First-principles data

non-polar orthorhombic (Pbcn) HfO2 with Y on 3.12% of the cation sites and V on 3.12% of the cation sites, stress-free, one quasi-random Hf30YVO64 cell by r2SCAN+rVV10 -> cell volume divided by the number of cation sites 36.34 Å3
hydroxyl-terminated monoclinic HfO2(-111) with 2.3 terminal and 2.3 bridged OH per nm², band of the antisymmetric C-F stretch of CF bonded to C and two F (the lower in wavenumber of 2 such; one mode per cell) at the reacting site after the step OH* + CF3COOH → O2CCF3* + H2O, cell area 1.3 nm² by rev-vdW-DF2 (remark: the product may have lower forms) -> average length of the stretching bonds 1.360 Å
NbB2 in P6/mmm, added Ir atom, having taken the site of one B, which it pushed off by DFT-r2SCAN -> local magnetic moment on Ir 0 μ_B, trace of the relaxation volume tensor 25.1 Å3, shortest Ir-B interatomic distance 2.00 Å
Ga-Zn-O in the amorphous phase (Ga:Zn at. ratio 5:1), O atom (bonded to 3 Ga; 2.62 Å from the defect) at an O vacancy (charge +2; the missing O was bonded to 3 Ga; nearest metals Ga at 2.3 Å, Ga at 2.3 Å, Ga at 2.9 Å, Ga at 3.0 Å and Zn at 3.3 Å) by LAK on r2SCAN geometries (remark: such values missed their lab check; a learned potential made the glass; includes a lasting rearrangement of the glass) -> ¹⁷O C_Q 5.07 MHz
As dangling bond (backed by one Al, one Ga and one In) with added SH near the interface of Al2O3 on As-terminated In0.5Ga0.5As(001), In0.5Ga0.5As side of interface 2 with Al2O3 (lower In0.5Ga0.5As(001) face, As-terminated), distance 0.8 Å by HISS (remark: one site in one model; shallow levels aren't counted; a lower structure may be missing; the passivant also bonds to other atoms; includes a wider rearrangement of the stack; a nearby site is lower; a lower state of another sort isn't counted) -> defect charge q stable over the whole In0.5Ga0.5As bandgap 0.00 e
In-Ga-O in the amorphous phase (In:Ga at. ratio 2:1), O atom (bonded to 1 In and 2 Ga; 2.95 Å from the defect) at interstitial H (charge +1; as a hydroxyl; nearest metals In at 2.5 Å, In at 2.6 Å, Ga at 2.6 Å, In at 3.0 Å and In at 3.3 Å) by LAK on r2SCAN geometries (remark: such values missed their lab check; a learned potential made the glass) -> ¹⁷O C_Q 5.39 MHz
monoclinic-phase (001) HfO2 on top of a-SiO2, O atom (bonded to 1 Si at 1.59 Å and 1 Hf at 1.96 Å with an angle of 154°; 3.2 Å from the defect's centre; 1.5 Å into the amorphous SiO2 from the interface) at an O vacancy with added 2 H (charge 0; 1.2 Å into the monoclinic HfO2 from the interface) in a stack by HSE06 ΔSCF (remark: atoms' shifts narrowly missed their lab check; one small model of the interface; includes this model's interface dipole) -> ΔBE of O 1s (reference: mean line inside monoclinic HfO2, defect absent) 0.04 eV
bare Pt(111), ordered monolayer of the phosphonic acid C8H19O3P (R-PO(OH)2 → RPO3H* + ½ H2, R = octyl) by r2SCAN+rVV10 on rev-vdW-DF2 geometries (remark: this kind of calculation missed its lab check; at one density or more, includes a rearrangement of the surface) -> energetically most favorable coverage on a per-molecule basis (out of 3.75, 4.28 and 5) 3.75 molecules/nm²
Pca2₁ HfO2 with 12.5% La on cation sites, compensated by vacancies on 3.12% of O sites, uniform cation-plane-crossing switching path through Pbcm (oxygen crosses), (001) film, ε_biax = +2%, one quasirandom Hf28La4O62 cell by r2SCAN+rVV10 (remark: the polar phase is strongly distorted; includes an atom's hop to another site) -> VTS per cation 34.86 Å3, calculated VBM–CBM gap (at the transition state) 3.64 eV
reaction AlH3(N(CH3)3)* → AlH2(N(CH3)3)* + H* on Al-terminated γ-TiAl(110) precovered with 17.5 Al per nm², surface cell area 1.37 nm² by rev-vdW-DF2 -> breaking Al-H bond distance at the TS 3.25 Å, abs(ν_imag) at the TS, rigid slab 370 cm-1, net Bader charge on the adsorbate in the activated complex -1.23 e, zero-point energy contribution to the forward activation barrier -0.07 eV
bixbyite In2O3 in Ia-3, pair made of F at the O position and a vacant In site, In sublattice position coordinated by 6 O atoms, mean separation 2.19 Å, total spin magnetization 1 μB (charge state +1), 0 μB (charge state 0) by HISS (remark: one charge is never the lowest (negative U); this method missed its lab check) -> (1+/0) defect level above the top of the valence band 2.36 eV, (1+/0) defect level below the bottom of the conduction band 1.18 eV
O–O-preserving pathway for Ge–N cleavage by H2O2(aq) in a GeF3-NH2 cluster representing the oxidized surface of germanium nitride, associative pathway, 3 additional explicit waters, etchant concentration 1 mol/L by B3LYP-D4/C-PCM (remark: this method missed its lab check) -> ΔG(lower → upper point) at T = 25 °C using the barrier-determining pair from ωB97M-V 83.5 kJ mol⁻¹